- freestanding (001)-oriented monoclinic HfO2 (P21/c) thin film with a thickness of 6 cation layers, at -1.5% biaxial strain, bare: r2SCAN+rVV10 (remark: not checked against measurements) in-plane stress along the 5.01 Å cell edge in the bulk crystal at the same strain (tensile positive) -6.72 GPa, σyy of the identically strained bulk (in-plane y ⊥ 5.01 Å lattice vector, tensile > 0) -7.50 GPa, unsigned in-plane shear stress of the strain-matched bulk in the direction of the 5.01 Å cell edge 0.00 GPa, diagonal component of the surface stress tensor along the 5.01 Å cell edge (tension positive) 3.51 N/m, surface stress f⊥ (perpendicular to the 5.01 Å cell edge, positive for tension) 5.98 N/m, absolute off-diagonal component of the surface stress tensor, with one axis along the 5.01 Å cell edge 5.63 N/m